When the Σ9 (114)[1-10] symmetric tilt boundary in fcc Al is calculated with r²SCAN (remark: not checked against measurements), the work of separation is 1.76 J/m².
When the Σ73 (981)[-111] symmetric tilt grain boundary in bcc W is calculated with PBEsol (remark: not checked against measurements), the work of separation is 5.50 J/m².
When the Σ43 (335)[1-10] symmetric tilt grain boundary in fcc Ir is calculated with PBEsol (remark: not checked against measurements; may depend on the cell's size), the work of separation is 4.66 J/m².
We ran RPBE on the Σ19 (116)[1-10] STGB in fcc Rh (remark: not checked against measurements) and found that its work of separation is 3.33 J/m².
When the bcc Mo(110) / 3.6 H atoms per nm² / bcc Mo(110) junction (listed from the bottom up, close-packed rows parallel) is calculated with PBEsol (remark: the same calculation in r2SCAN missed its lab check; an idealized interface), the work of separation (at the weakest cut) is 5.50 J/m².
We ran PBEsol on the Σ11 (995)/(-3 -3 13)[1-10] asymmetric tilt grain boundary in fcc Cu (remark: not checked against measurements; the work of separation may be too high; may not be converged; may depend on the cell's size) and found that its work of separation is 3.16 J/m².